Calculated properties

Within r2SCAN on HSE06 geometries, the Al_Si-N_O complex in quartz (SiO2) [P3221, no. 154] (charge +1, spin 1/2, about C1 symmetry, nucleus: O with 1 Si at 1.59 Å and 1 Al at 1.69 Å, 2.61 Å from the atom with the most spin) is found to have a quadrupole coupling eQVzz/h of ¹⁷O of -2.84 MHz and a net spin on the atom (in its Voronoi cell) of 0.014 electrons.
An O atom (bonded to 4 Zn at 1.94 to 2.11 Å) in glassy InGaZnO4 (no defects, quench #2) was studied in r2SCAN with semicore states (remark: such values missed their lab check; a learned potential made the glass), where its quadrupole coupling C_Q of ¹⁷O equals 1.67 MHz.